1. a-InGaZnO₄ (cooling rate 270 K/ps), In atom (bonded to 6 O; 3.61 Å from the defect) at interstitial H (charge -1; as H on metal; nearest metals Ga at 1.6 Å, Zn at 2.5 Å, Zn at 2.8 Å, Ga at 3.1 Å and Ga at 3.2 Å): HSE06 on r2SCAN geometries (remark: such values missed their lab check, which had only other elements; a learned potential made the glass; usually not the lowest form at this charge) ¹¹⁵In NQCC (C_Q) -141 MHz